First-principles data

Formula; Space group; System; Functional; Remark; Result; experiment
BaAl2Te4; I422; (100) surface, 12.7 Å film; PBE+D4; -; electron affinity 3.56 eV; -
Sb2Se2Te; R3m, #160; Bi_Te, 25% Bi; r2SCAN+D3(BJ); -; "a-axis length 4.106 Å; cell length c 29.15 Å; mean distance between the dopant and its 3 nearest neighbours 2.990 Å; relative variation of the volume per atom -1.453 %"; -
3C-CSi; -; -; PBE+D3; doubtful: it includes the strain energy of another functional's geometry; enthalpy of formation -0.29 eV atom⁻¹; formation enthalpy = -65.3 kJ/mol, or -0.338 eV/atom (β, cubic, 298 K)
AlIn2Sb3; P3m1, #156; (11-20) face, 4.5 Å film; PBE0@PBE; -; computed E_gap 2.41 eV; -
ordered In0.75Ga0.25N; P3m1, #156; V_N⁰ (site 2 of 4), 32-atom cell; PBE+D3(BJ); doubtful; "net spin magnetisation per cell 0.190 μB; highest spin moment of any atom 0.025 μB"; -
ordered Ta0.75Nb0.25S2; -; free-standing 2D crystal; PBEsol; doubtful; DOS within ~0.4 eV of EF 0.596 states/eV per atom; -
Co2NiSi6; P-3m1, #164; -; PBE; doubtful: it includes the strain energy of another functional's geometry; enthalpy of formation -0.40 eV atom⁻¹; -
orthorhombic N5Ta3; -; (001) face, 10.2 Å film; PET-OMat-S (machine-learned potential); -; surface energy γ 1.62 J/m²; -